Calculated properties

## the gas-phase dissociative ionization e⁻ + WCl5(NCO) → WCl4(NCO)⁺ + Cl + 2 e⁻
PBE0-D3(BJ)//ωB97X-D3(BJ) results
remark: not checked against measurements
thermochemical threshold Eth(0 K): 10.57 eV